r²SCAN+rVV10//rev-vdW-DF2 predicts that the reaction Ti(N(CH3)2)2* → Ti(CH3NCH2)(N(CH3)2)* + H* on N/Ti-terminated TiN(100) (remark: this method puts whole depositions too far uphill) has an energy change of the surface reaction, each species adsorbed on its own of 0.44 eV.

ωB97M-V//ωB97X-D3(BJ) gives gaseous GaBr3(thf) (name: tribromo(tetrahydrofuran)gallium) a cation relaxation energy (E_relaxed − E_neutral geometry) of -0.84 eV.

PBEsol on HSE06 geometries predicts that a Zn substitutional in Si (charge -1, spin 1/2, about Cs symmetry, nucleus: Si with 3 Si at 2.34 to 2.35 Å and 1 Zn at 2.50 Å, with the most spin) (remark: the isotropic part lacks core polarization) has a Fermi-contact hyperfine coupling a for silicon-29 of -90.4 MHz and a silicon-29 dipolar hyperfine coupling constant (A∥ − A_iso)/2 of -26.1 MHz.

r²SCAN+rVV10 predicts that Co(CO)3(NO) on am-SiO2 with a surface OH concentration of 4.1×10¹⁴ cm⁻² (not dissociated, surface concentration 0.69E14 cm-2) (remark: one small patch, and a learned potential made the glass; the surface is metastable, as it has a lower form) has an adsorbate net charge from Bader analysis of 0.00 e and a vacuum-level change caused by the adsorbate of 0.05 eV.

DFT-r2SCAN gives an O atom (neighbours Ga at 1.82 Å (which has 4 O), Ga at 1.91 Å (5 O), In at 2.15 Å (6 O)) in amorphous oxide of In and Ga in the atomic ratio 3:1 (defect-free, melt-quenched sample 4) (remark: not checked against measurements; a learned potential made the glass) an O 1s BE shift (initial state only) vs. mean O BE of the defect-free film of -0.52 eV.

HSE06 ΔSCF on r²SCAN geometries gives an O atom (neighbours Ga at 1.90 Å (which has 4 O), In at 2.23 Å (5 O), In at 2.26 Å (6 O), In at 2.28 Å (6 O); 3.59 Å from the defect) at an O vacancy holding one H (charge -1; as H on metal; the missing O was bonded to 1 In and 2 Ga; nearest metals Zn at 1.7 Å, In at 1.8 Å, In at 2.3 Å, In at 2.4 Å and Ga at 3.5 Å) in amorphous mixed oxide of indium, gallium and zinc in the atomic proportions 4:1:1 (remark: not checked against measurements; a learned potential made the glass; metals trap two of the electrons, and in HSE06 such forms are almost never as stable as charge +1; without the cell's charged background, about 0.2 eV higher per unit of positive charge) an O 1s chemical shift in binding energy, referenced to the average of all O sites in the defect-free film of -0.25 eV.

DFT-r2SCAN predicts that an In atom (bonded to 5 O and 1 H; to 5 O without the defect; 2.02 Å from the defect) at interstitial H (charge -1; as H on metal; nearest metals In at 1.9 Å, In at 2.0 Å, Zn at 2.2 Å, Ga at 3.2 Å and Zn at 3.3 Å) in amorphous InGaZnO4 of low density (5.53 g/cm³) (remark: not checked against measurements; a learned potential made the glass; usually not the lowest form at this charge; without the cell's charged background, about 0.2 eV higher per unit of positive charge; with the core hole its sign may differ) has an In 1s BE shift (initial state only) vs. mean In BE of the defect-free film of 0.77 eV and a change in the atom's initial-state In 1s binding energy on introducing the defect of -0.12 eV.

r²SCAN + Boltzmann transport with a constant mean free path predicts that C15 ScIr2 (Fd-3m) (r2SCAN structure) (remark: this method missed its lab check; the lattice has imaginary phonons at 295 K in one or more functionals; the mean Hall coefficient's sign depends on the scattering that is assumed) has a 295 K ordinary Hall coeff. (low field, − for electrons, + for holes) of 4.86 ×10⁻¹⁰ m³/C.

a collision-limit estimate on PBE0-D3(BJ) gives the gas-phase reaction WOF4(OMe2) → WOF4 + Me2O (remark: not checked against measurements) a log10 of an upper bound on the high-pressure rate constant in s⁻¹ at 200 °C of 9.3, a log10 of an upper bound on the high-pressure rate constant in s⁻¹ at 300 °C of 10.7 and a log10 of an upper bound on the high-pressure rate constant in s⁻¹ at 400 °C of 11.7.

harmonic transition-state theory on RPBE//rev-vdW-DF2 gives SiBrCl3(ads) → SiBrCl2(ads) + Cl(ads) on Si-terminated Mo3Si(110) (remark: an adsorbed state has a lower form, perhaps behind a barrier; DFT didn't follow the whole path; the reactant is unbound in this method, so this means little) a log10(k1/s⁻¹), forward step, T = 200 °C of 7.8, a log10(k1/s⁻¹), forward step, T = 300 °C of 8.6 and a log10(k1/s⁻¹), forward step, T = 400 °C of 9.1.

r²SCAN+rVV10 on rescaled rev-vdW-DF2 geometries predicts that F at a subsurface interstitial site of Cu(111) (2.0 fluorine atoms per nm², in the most stable of the sites lying 2.15 to 4.3 Å under the surface) (remark: the same calculation in rev-vdW-DF2 missed its lab check on pure metals) has an energy of absorption per F atom from HF gas, releasing ½ H2 gas (negative for exothermic uptake) of 2.83 eV and an energy referenced to fluorine adsorbed on the surface of 3.33 eV.

binary-encounter-Bethe (BEB) theory on Hartree-Fock orbitals with an ωB97M-V threshold gives gaseous NiOI (name: iodooxonickel) (remark: not checked against measurements; its ionization threshold is unsure; Hartree-Fock's electronic state may differ from DFT's) a total electron-impact ionization cross section Q_ion(10 eV) of 0.140 Å², a total electron-impact ionization cross section Q_ion(12 eV) of 0.967 Å², a total electron-impact ionization cross section Q_ion(15 eV) of 2.48 Å², a total electron-impact ionization cross section Q_ion(20 eV) of 4.59 Å², a total electron-impact ionization cross section Q_ion(30 eV) of 7.11 Å² and a total electron-impact ionization cross section Q_ion(50 eV) of 8.87 Å².

ωB97M-V/SMD//B3LYP-D4 gives the aqueous cleavage of the Si-O bond of Si(OH)3-OH by two HF (3 additional explicit water molecules, 1 M preassociated etchant, associative pathway) (remark: this method missed its lab check) a G_rel of the reactant complex (RC) at 25 °C, with the infinitely separated reactants set to zero of 26.0 kJ/mol, a ΔG‡(TS1) vs. separated reactants (Si–F formation + H transfer, 25 °C) of 55.6 kJ/mol, a Gibbs energy change from the separated reactants to the first intermediate (adduct) at 25 °C of 34.0 kJ/mol, a Gibbs energy ΔG at 25 °C of transition state 2 (3 hydrogen transfers) referenced to infinitely separated reactants of 38.1 kJ/mol, a Gibbs energy ΔG of the 2nd intermediate (addition complex) relative to the infinitely separated reactants at 25 °C of 19.8 kJ/mol and a Gibbs free energy of TS3 (Si-O bond cleavage) relative to the separated reactants at 25 °C of 26.1 kJ/mol.

PBEsol (partly with r²SCAN force constants) + T-matrix and Boltzmann transport predicts that a Ga dopant on an Al site in alpha-Al2O3 (#167) (defect charge q = 0, orientation-averaged) (remark: the same calculation in r2SCAN missed its lab check) has a defect density required to reduce the lattice thermal conductivity by 10% at 300 K of 6.1e+19 per cm³.

binary-encounter-Bethe (BEB) theory on Hartree-Fock orbitals with an ωB97M-V threshold predicts that gaseous SiCl2(NCO) (name: dichloro(isocyanato)silicon) (remark: not checked against measurements) has a total electron-impact ionization cross section Q_ion(70 eV) of 12.2 Å², a total electron-impact ionization cross section Q_ion(100 eV) of 12.0 Å², a total electron-impact ionization cross section Q_ion(200 eV) of 9.68 Å², a total electron-impact ionization cross section Q_ion(500 eV) of 5.73 Å² and a total electron-impact ionization cross section Q_ion(1000 eV) of 3.48 Å².

r²SCAN+rVV10//rev-vdW-DF2 predicts that atomic Cl adsorbed on Al-terminated θ-CuAl2(001) precovered with 4.1 CH3 per nm² (1.46 nm² surface supercell) (remark: the same calculation in rev-vdW-DF2 missed its lab check on clean surfaces; the surface itself rearranges) has an Ead (negative = bound) of -4.10 eV and a change in adsorption energy relative to the clean surface (positive = weaker binding) of -0.19 eV.

LAK ΔSCF on r²SCAN geometries gives the amorphous oxide of In and Zn in the atomic ratio 2:1 (defect-free, melt-quenched sample 2) (remark: such values missed their lab check; a learned potential made the glass) a change in mean BE(O 1s) − mean BE(In 3d) vs. crystalline In2O3 of -0.15 eV and a change in mean BE(O 1s) − mean BE(Zn 2p) vs. crystalline ZnO of -0.48 eV.

DFT-r2SCAN predicts that an O vacancy decorated with 2 H atoms close to the a-Al2O3/bixbyite-In2O3(001) interface (1.9 angstroms inside the Al2O3 (amorphous) from interface 1) (remark: one site in one model; shallow levels aren't counted; the passivant doesn't stay bonded at the defect; includes a wider rearrangement of the stack) has an energetically favored defect charge across the full bandgap of bixbyite In2O3 of 4 e.

LAK on r²SCAN geometries predicts that an amorphous mixed oxide of indium, gallium and zinc in the atomic proportions 3:1:1 (defect-free) (remark: such values missed their lab check; a learned potential made the glass) has a ¹⁷O ⟨abs(C_Q)⟩ (mean over 4 quenched cells) of 3.05 MHz, a ¹⁷O ⟨abs(C_Q)⟩ (min over 4 quenched cells) of 2.87 MHz, a mean absolute ¹⁷O quadrupolar coupling constant C_Q (maximum of 4 quenched samples) of 3.24 MHz, a scatter (1σ) of the mean size of the quadrupole coupling C_Q of ¹⁷O (over 4 quenched samples) of 0.16 MHz, a mean size of the quadrupole coupling C_Q of ⁶⁷Zn (mean over 4 quenched samples) of 22.2 MHz and a mean size of the quadrupole coupling C_Q of ⁶⁷Zn (lowest of 4 quenched samples) of 19.8 MHz.

B2GP-PLYP-D3(BJ)//ωB97X-D3(BJ) predicts that the gas-phase dissociative electron attachment e⁻ + GeMe3(CF3) → GeMe2(CF3)⁻ + CH3 (remark: not checked against measurements) has a thermodynamic threshold (T = 0 K) of 1.44 eV.

DFT-r2SCAN predicts that a Zn atom (neighbours O at 1.92, 1.96 and 1.98 Å; H at 1.74 Å; nearest metal Zn at 2.80 Å; 1.74 Å from the defect) at an O vacancy holding one H (charge +1; as H on metal; the missing O was bonded to 4 Zn; nearest metals Zn at 2.0 Å, Zn at 2.0 Å, Zn at 2.0 Å, Zn at 3.0 Å and Zn at 3.4 Å) in amorphous mixed oxide of indium, gallium and zinc in the atomic proportions 1:1:4 (remark: such values missed their lab check; a learned potential made the glass) has an electric quadrupole interaction constant C_Q(⁶⁷Zn) of -12.7 MHz and an EFG asymmetry parameter η of 0.32.

HSE06-D3(BJ)//r²SCAN+rVV10 gives the reaction O-H* + Mo(NtBu)2(NMe2)2 → O-Mo(NtBu)2(NMe2)* + HNMe2 (Mo(NtBu)2(NMe2)2 = bis(tert-butylimido)bis(dimethylamido)molybdenum) on β-Si3N4(0001) surface terminated with 6.0 OH nm⁻² and 6.0 NH nm⁻² (1.50 nm² surface unit cell) (remark: not checked against measurements; the slab has a lower form) an E(adsorbed products) − E(separated reactants) of -1.72 eV, a ΔE, separated reactants → separated products of -1.39 eV and a desorption energy of the gaseous by-product of 0.33 eV.

PBEsol on HSE06 geometries gives an interstitial Ni atom in monoclinic HfO2 (charge -1, spin 1/2, about C1 symmetry, nucleus: Hf with 7 O at 2.06 to 2.32 Å and 1 Ni at 2.56 Å, 2.56 Å from the atom with the most spin) (remark: this charge is never the stable one) a spin-up minus spin-down electron count in the atom's Voronoi cell of 0.103 electrons.

DFT-r2SCAN predicts that the vacancy-O pair (V_N–O_N) in AlN (charge -2, atom: N with 4 Al at 1.83 to 1.91 Å, 3.2 Å from the defect) has a ground-state Bader charge of N of -2.43 e and a Δq_Bader(N) relative to the pristine bulk of -0.03 e.